Calculated properties

Within r2SCAN+rVV10, the reaction YBr2* + F* + HBr(g) → YBr3* + HF(g) at a top Y atom (originally bonded to 8 F) on (010) YF₃ (surface unit cell of 1.66 nm²) (remark: not checked against measurements) is found to have a reaction energy of the ligand uptake step of 0.12 eV. Within r2SCAN+rVV10, the band of the rock of CH3 bonded to Al (mixed with the Al-C stretch of CH3 bonded to Al; the 3rd highest in wavenumber of 4 such; one mode per cell) at the reacting site before the step AlMe2* → AlMe* + Me* (earlier: AlMe3 monomer dissociates at its bond to Me) on bare a-InGaZnO₄ (1.2 nm² supercell) (remark: such values missed their lab check in r2SCAN+rVV10; one small patch, and a learned potential made the glass) is found to have a harmonic vibrational wavenumber ν̃ of 624 cm-1.